Simulation summary

formula & space group & system & functional & remark & result \\
\hline
the gas-phase dissociation GaHCl⁺ → GaCl⁺ + H & - & - & ωB97M-V//ωB97X-D3(BJ) & not checked against measurements & dissociation energy at 0 K 3.34 eV \\
the reaction Si2H6* → 2 SiH3* on Ru(0001) precovered with 11.8 Si per nm² & - & 1.02 nm² cell & rev-vdW-DF2 & not checked against measurements; the surface itself rearranges; the layer rearranges into a lower form than its reference; the layer has a lower arrangement that the search missed & reaction energy (each species adsorbed separately) -1.72 eV \\
(111) face of TiN with a full O adlayer, one-third H-capped, occupying the positions of the missing next N layer & - & C atom (in a molecule with no bond to the surface; bonded to 3 H and N; one of 3 alike) of intact adsorbed NMe3, areal coverage of 1.08 per square nanometer & r²SCAN+rVV10 & an idealized termination & bond length C-H 1.09 Å; bond length C-N 1.47 Å; height above the adsorbate-free surface's top heavy atom 2.8 Å \\
alpha-quartz O2Si & - & V_Si–F_O, charge 0, spin 1/2, about C1 symmetry, nucleus: O with 1 O at 1.45 Å and 1 Si at 1.69 Å, 2.81 Å from the atom with the most spin & r²SCAN on HSE06 geometries & - & quadrupole coupling eQVzz/h of ¹⁷O -19.3 MHz; net spin on the atom (in its Voronoi cell) 0.020 electrons \\
amorphous Al2O3 film on amorphous InGaZnO4 & - & In atom (bonded to 4 O at 2.06 to 2.12 Å; 2.5 Å from the defect's centre; 0.4 Å into the amorphous Al2O3 from the interface) at an O vacancy (charge +2; 2.0 Å into the amorphous Al2O3 from the interface) in a stack & HSE & one small model of the interface; includes a wider rearrangement of the stack & intrinsic-atomic-orbital (IAO) charge of In (ground state) 1.31 e \\
CH3C adsorbed on Si-terminated TiSi(210) (axes b < c < a) & - & - & rev-vdW-DF2 & - & net Bader charge on the adsorbate -1.35 e; work function change on adsorption (one adsorbate per 0.97 nm²) -0.29 eV; highest harmonic wavenumber of the adsorbate 2995 cm-1 \\
B2GeIr5Mg2 & P4/mbm & after r2SCAN structural relaxation & HSE & - & product ρλ of resistivity and mean free path (constant mean free path, along a) 39.4 ×10⁻¹⁶ Ω m²; product ρλ of resistivity and mean free path (constant mean free path, along c) 16.8 ×10⁻¹⁶ Ω m²; product ρλ of resistivity and mean free path (constant mean free path, from the conductivity's mean over directions) 27.2 ×10⁻¹⁶ Ω m² \\
perovskite CaTiO3 with 2 N substituting for O and 1 O vacancy per 8 formula units & - & space group P1, fully optimized lattice, most stable atomic arrangement found & r²SCAN+rVV10 & not checked against measurements & calculated band gap 2.1 eV \\
elementary step CHCHCHC* → CCHCHC* + H* at the Al/Ir-terminated (110) surface of IrAl & - & - & RPBE//rev-vdW-DF2 & not checked against measurements & reaction energy (each species adsorbed separately) -0.19 eV \\
single gas-phase pair of neutral Mn and Cu atoms & - & lowest electronic state found, positive when Cu carries the partial positive charge & scalar-relativistic r²SCAN & - & dipole moment (0.25 Å apart) -0.64 D; dipole moment (0.3 Å apart) -0.19 D; dipole moment (0.35 Å apart) -2.07 D; dipole moment (0.4 Å apart) -3.81 D; dipole moment (0.45 Å apart) -2.29 D; dipole moment (0.5 Å apart) -1.69 D \\
a-In-Zn-O (cation ratio In:Zn = 1:3) & - & O atom (bonded to 2 In and 2 Zn; to 2 In and 3 Zn without the defect; 2.79 Å from the defect) at an O vacancy holding one H (charge -1; as H on metal; the missing O was bonded to 2 In and 2 Zn; nearest metals Zn at 1.8 Å, In at 2.0 Å, In at 2.3 Å, Zn at 2.4 Å and Zn at 3.3 Å) & r²SCAN & such values missed their lab check; a learned potential made the glass; it may ionize in a larger cell; metals trap two of the electrons, and in HSE06 such forms are almost never as stable as charge +1 & quadrupole coupling C_Q of ¹⁷O -2.10 MHz; field-gradient asymmetry η 0.82 \\
beta-Ga₂O₃ & C2/m & substitutional technetium impurity at the gallium site, on the Ga site with 6 O neighbours at a mean 2.00 Å, net spin 1 μB at charge +3 and 2 μB at charge +2, in a metastable form at charge +3 & r²SCAN & one charge would lose its carrier to a band; from an extrapolated curve; such barriers missed their lab check, and real ones can be far lower & classical capture barrier from the configuration-coordinate curves (electron capture at charge +3) 2.05 eV; Marcus capture barrier (electron capture at charge +3) 2.26 eV \\
ordered Hf0.5Zr0.5O2 & Pc & Co_Hf center, μ_tot(q = -1) = 4 μB, μ_tot(q = -2) = 3 μB & HSE & - & transition level above valence band (-1/-2) 1.98 eV; transition level below conduction band (-1/-2) 3.64 eV \\
rutile O2Ti & - & Al_Ti center, charge +1, spin 1, about Cs symmetry, nucleus: Al with 6 O at 1.87 to 1.95 Å, part of the defect, 1.95 Å from the atom with the most spin & DD-PBE0 on HSE06 geometries & the isotropic part lacks core polarization & isotropic ²⁷Al hyperfine coupling a -18.5 MHz; axial ²⁷Al hyperfine coupling b (A∥ = a + 2b) -0.53 MHz \\
single gas-phase pair of neutral Co and In atoms & - & most stable electronic state found within the spin-unrestricted approach & scalar-relativistic LDA & unlike r2SCAN's & net number of unpaired spins (0.3 Å apart) 2; net number of unpaired spins (1.5 Å apart) 0.00 \\
anatase TiO2 co-doped with 2 Y and 1 Mo on Ti sites per 8 formula units & - & lowest in energy of the arrangements tried, relaxed to σ_ij = 0, P1 space group, ideal anatase frame with a ≤ b, one domain, fixed-strain response at 0 K & r²SCAN+rVV10 with PBEsol's Born charges and ε∞ & this method missed its lab check; the anatase cell is partly reconstructed; the cell is polar, so this may be a frozen ferroelectric's response & lowest principal static permittivity 16.4; middle principal static permittivity 30.3; highest principal static permittivity 50.2 \\
gaseous Hf(OSi(NH2)3)(CH3O)3 & - & - & ωB97X-D3(BJ) & - & dipole moment 1.39 D \\
α-Al2O3 & R-3c & As on O's site & r²SCAN with HSE06 band edges & this method missed its lab check on levels & zero phonon line (hole capture at charge -1) 4.83 eV; relaxation energy (hole capture at charge -1) 1.16 eV; mean phonon energy (hole capture at charge -1) 85 meV; lower bound on the Huang Rhys factor (hole capture at charge -1) 13.7; classical barrier to nonradiative capture (hole capture at charge -1) 2.88 eV; emission width at 300 K (hole capture at charge -1) 0.77 eV \\
Si–N bond cleavage in Si(NH2)F2-NH2 (silicon nitride cluster model) via acid hydrolysis with aqueous H3O⁺ & - & microsolvated by 3 extra waters, 1 mol/L etchant, associative route, not the most favorable path found & LC-ωPBE-D3(BJ)/SMD//B3LYP-D4 & this method missed its lab check; rough, as a constrained structure stands in for a saddle; ωB97M-V's Si-N barriers are far below those from measured etch rates & Gibbs energy barrier at 25 °C (largest rise from the reactants or any minimum reached first) 78.1 kJ/mol \\
single gas-phase pair of neutral Na and Cr atoms & - & lowest state found, E_int/V_nn, with V_nn the nuclear repulsion energy & scalar-relativistic r²SCAN & not checked against measurements & screening function (1.6 Å apart) 0.00213; screening function (1.8 Å apart) 0.00114; screening function (2 Å apart) 0.000541; screening function (2.2 Å apart) 0.000143; screening function (2.4 Å apart) -0.000125; screening function (2.6 Å apart) -0.000301 \\
dissociative electron attachment to gas-phase SiHF2Cl yielding SiF2Cl⁻ + H & - & - & B2GP-PLYP-D3(BJ)//ωB97X-D3(BJ) & not checked against measurements & thermochemical threshold energy at 0 K 1.49 eV \\
W(110) (clean surface) & - & bis(dimethylamino)dimethylsilane adsorbed, 10 Pa gas pressure, 1.13 nm² cell & transition-state theory on r²SCAN+rVV10 & - & log10 of the equilibrium fractional coverage by the intact molecule, ignoring reactions (250 °C) 0.0 \\
a-In-Zn-O (cation ratio In:Zn = 2:1) & - & O atom (bonded to 3 In and 1 Zn; 2.33 Å from the defect) at an O vacancy (charge +2; the missing O was bonded to 3 In and 1 Zn; nearest metals Zn at 1.9 Å, In at 2.3 Å, In at 2.6 Å, In at 2.7 Å and In at 3.2 Å) & r²SCAN & not checked against measurements; a learned potential made the glass; without the cell's charged background, about 0.2 eV higher per unit of positive charge; with the core hole its sign may differ & initial-state O 1s binding-energy shift (relative to its element's mean in the defect-free film) 0.48 eV; initial-state O 1s binding-energy shift (relative to the same atom without the defect) 0.40 eV \\
tricarbonyl(2,3-dimethylbutadiene)ruthenium adsorbed on bare α-MoO3(010) & - & coverage 0.77 × 10¹⁴ cm⁻², molecular state & r²SCAN+rVV10 & the gap nearly closes, so it's sensitive to the cell and method & shortest nonbonded distance from adsorbate Ru to surface O 3.43 Å; largest change in Ru-C bond length on adsorption 0.014 Å \\